Simulation summary

- Ca₈SrBa (#83), (110) surface plane, 6.2 Å thin film: r²SCAN (remark: doubtful: it includes the strain energy of another functional's geometry) surface energy γ 0.57 J/m2